transition-state theory on rev-vdW-DF2//r2SCAN+rVV10 run on amorphous HfO2 at 6.7 OH·nm⁻² bearing the O-Co(C5H5)* species left when Cp2Co reacts with O-H* and gives off C5H6, reaction Co(C5H5)* + H2 → CoH(C5H5)* + H* (with that H on an atom that held the fragment), 1.19 nm² periodic slab, gas held at 10 Pa (remark: not checked against measurements; one patch of a glass that a learned potential made; the precursor's own reaction is doubtful; the reference surface relaxed to a lower form; with estimated vibrations) finished: log10 of the rate constant of the reaction from the adsorbed state in s⁻¹ (250 °C) = 3.3